Calculated properties

CaCuCrTe3 (P21/m) by r2SCAN+rVV10 => formation energy -0.80 eV/atom
Ag1 C2 Ni1 O6 (C2/c, monoclinic) by r2SCAN+U => formation energy -1.17 eV/atom
Y3Sc2 (C2/c) by r2SCAN => formation energy 0.04 eV/atom
NaSi2O4(OH)·H2O (Fdd2, orthorhombic) by r2SCAN => formation energy -2.18 eV/atom
Ca4 Ni5 P5 (Cmcm, orthorhombic) by r2SCAN => formation energy -0.96 eV/atom
Ga1 Si2 V5 (I4/mcm, tetragonal) by r2SCAN => formation energy -0.50 eV/atom
Cl6 Fe2 H1 (P-1, triclinic) by r2SCAN+U+rVV10 => formation energy -0.89 eV/atom
Np2 Rb1 Se6 Tl3 (C2/m, monoclinic) by r2SCAN+rVV10 => formation energy -1.16 eV/atom
N1 Sr4 Tl2 (I41/amd, tetragonal) by r2SCAN => formation energy -0.60 eV/atom
Au1 Br1 I2 Rb4 (P2/m, monoclinic) by r2SCAN+rVV10 => formation energy -1.38 eV/atom
Cu1 Li4 O18 P6 (P1, triclinic) by r2SCAN+U => formation energy -2.37 eV/atom
Bi1 Pd2 Sr2 (Immm, orthorhombic) by r2SCAN+rVV10 => formation energy -0.77 eV/atom
Cl2 I2 Rb2 Sr1 (I4/mmm, tetragonal) by r2SCAN+rVV10 => formation energy -2.19 eV/atom
Ac1 Np1 O6 Rb2 (Fm-3m, cubic) by r2SCAN => formation energy -2.81 eV/atom
Hf2InN (R3m) by r2SCAN => formation energy -1.12 eV/atom
Al1 K3 S3 (C2/m, monoclinic) by r2SCAN+rVV10 => formation energy -1.50 eV/atom